Within r2SCAN+rVV10, monoclinic KCrSnS₄ in No. 6 is found to have a net magnetization of 0.00 Bohr magnetons per atom.